DFT results

We ran DFT (PBEsol) on SiGeC2 (space group Cm) and found that its electron band mass is 0.46 mₑ. When a Ge atom occupying a Ga lattice site (Ge_Ga) in Ga2Al4AsSb5 (space group Pmm2) (1 in every 8 substituted) is calculated with r2SCAN meta-GGA, the unit cell dimension a is 4.304 Å, the lattice parameter b is 12.99 Å, the cell length c is 6.072 Å, the average bond length at the dopant site (4 nearest neighbors) is 2.674 Å and the ΔV_atom/V_atom is 0.590 %.